Calculated properties

Q: What does LDA give for InGaPAs [P3m1] ((0001)-plane biaxial strain: +2.4%, cell clamped out of plane)?
A: The E(ε) − E(0) is 13.49 meV/atom and the avg. in-plane stress (+ = tension) is 3.642 GPa.

Q: What does MACE-MPA-0 (machine-learned potential) give for Fe5Pt3Ni4 [Pm] ((001) biaxial strain, ε = +1.2%)?
A: The E(ε) − E(0) is 3.833 meV/atom and the avg. in-plane stress (+ = tension) is 3.955 GPa.

Q: What does PBE+D3(BJ) give for HfSnSe4 [P-3m1] ((0001) biaxial strain, ε = -1.6%)?
A: The E(ε) − E(0) is 5.692 meV/atom and the avg. in-plane stress (+ = tension) is -2.296 GPa.

Task: estimate the PET-OMat-S (machine-learned potential) result for A15 V3Sn [Pm-3n] (+1% biaxial strain in the (001) plane).
Answer: E(ε) − E(0) 1.178 meV/atom and avg. in-plane stress (+ = tension) 1.271 GPa